Computed values

Crystal & Symmetry & System & Functional & Remark & Result & experimental value \\
\hline
lithium strontium orthosilicate (Li2SrSiO4) & I-42m, tetragonal & - & hybrid DFT (HSE06) & - & computed width of the largest electronic gap close to EF 6.944 eV; computed energy gap between occupied and unoccupied states 6.944 eV & - \\
Rh5Sn3 & Cmmm, orthorhombic & Ga(Sn) defect (8-fold site), 1 in 12 & DFT-PBEsol & - & ΔE_sub -0.29 eV & - \\
Pd2Pt5Zn & Pbam, orthorhombic & Mn(Pt) defect (site 3 of 3), 5% Mn & r2SCAN+rVV10 & - & density of states within about 0.4 eV of the Fermi energy 0.968 states/eV per atom; spin polarization around the Fermi energy -0.68 %; highest spin moment of any atom 4.165 Bohr magnetons & - \\
Nb7Ti & I4/mmm, tetragonal & (100) facet, 11.5 Å film & DFT (LDA) & - & computed E_gap 0.00 eV & bulk Nb0.875Ti0.125 (alloy, Im-3m): band gap 0 eV (a metal, no gap) \\
Mg2O3Zn & P4_2/mmc, tetragonal & In(Zn) defect, 1 in 4 & DFT (LDA) & doubtful & M_tot per cell 0.000 Bohr magnetons; highest spin moment of any atom 0.000 Bohr magnetons & - \\
Sc5SiTe4 & I4/m, tetragonal & (100) facet, 9.1 Å film & DFT-PBEsol & - & WF 3.40 eV & - \\
Al4LaPd2Ru & R-3m, rhombohedral & Pd(Al) (q = 0) defect (13-fold site), 32-atom cell & HSEsol & - & density of states within about 0.4 eV of the Fermi energy 0.306 states/eV per atom & - \\
La3RhAg2In3 & P-62m & - & DFT (r2SCAN) & - & density of states within about 0.2 eV of the Fermi energy 0.896 states/eV per atom & - \\
YZnZr & Cmcm, orthorhombic & - & DFT-PBEsol & - & density of states within about 0.4 eV of the Fermi energy 0.824 states/eV per atom & - \\
ZrTa2Al4 & I4/mmm & (101) surface, 8.4 Å film & DFT-PBEsol & - & density of states within about 0.2 eV of the Fermi energy 0.737 states/eV per atom & - \\
Co5Pd & P4/mmm, tetragonal & - & DFT-PBEsol & - & elastic constant C13 199.4 GPa; elastic constant C33 290.4 GPa; elastic constant C44 150.1 GPa; highest spin moment of any atom 1.712 Bohr magnetons; Poisson's ratio (Voigt–Reuss–Hill average) 0.308; polycrystalline longitudinal elastic wave velocity vl 6.065 km/s & - \\
ZrSeTe & - & neutral Se vacancy in a sheet, 36-atom cell & DFT (r2SCAN) & doubtful & WF 4.82 eV & - \\
BCa3O3P & P6_3/mmc, hexagonal & V(B) (q = 0) defect, 48-atom cell & DFT-PBEsol & - & M_tot per cell 3 Bohr magnetons; highest spin moment of any atom 0.578 Bohr magnetons & - \\
Cu4GaPt & P-3m1, trigonal & (11-20) facet, 4.1 Å film & DFT (r2SCAN) & - & mean nearest-neighbor separation 2.489 Å; film thickness (nucleus to nucleus) 2.233 Å; smallest interatomic separation 2.457 Å & - \\
As7Ga4In3 & R3, rhombohedral & V(As) (q = 0) defect (site 2 of 3), 28-atom cell & DFT (r2SCAN) & - & mean outward relaxation of the nearest neighbours around the defect -0.003 Å; maximum change in position of a host atom 0.606 Å & - \\
BaMo3Se3 & P63/m & - & DFT-PBEsol & - & cell volume per atom 21.6 Å^3/atom & - \\
Ga2HfZr2 & P4/mbm, tetragonal & - & PET-OMat-S (machine-learned potential) & - & elastic constant C44 94.61 GPa; Poisson's ratio (Voigt–Reuss–Hill average) 0.243; polycrystalline longitudinal elastic wave velocity vl 5.000 km/s; transverse elastic wave velocity in the polycrystal 2.913 km/s; θD^el 355.1 K & - \\
AgCo3PtRh & Cm, monoclinic & - & DFT (r2SCAN) & - & unit-cell edge length a 8.747 Å; lattice parameter b 2.710 Å; unit cell dimension c 7.498 Å & - \\
Cd5Se2Te3 & Imm2, orthorhombic & - & r2SCAN+D4 & - & computed E_gap 0.94 eV & CdSe0.4Te0.6 (alloy): band gap 1.32 eV (minimum of gap versus composition) \\
CaGa2Mg & P4/mmm, tetragonal & - & HSE12 & - & density of states within about 0.4 eV of the Fermi energy 0.260 states/eV per atom & - \\
HgLaPd & P-62m, hexagonal & (10-10) facet, 20.0 Å film & DFT (r2SCAN) & - & WF 3.12 eV & - \\
Co5Ni & Pm & - & WC & - & density of states within about 0.4 eV of the Fermi energy 0.985 states/eV per atom; spin polarization around the Fermi energy -53.15 %; highest spin moment of any atom 1.672 Bohr magnetons & - \\
O2PbS2SrZn2 & P3m1, trigonal & - & hybrid DFT (HSE06) & - & computed E_gap 3.28 eV & - \\
La3LiMgSr & I4/mmm, tetragonal & - & PET-OMat-S (machine-learned potential) & - & formation energy from the elements 0.06 eV per atom & - \\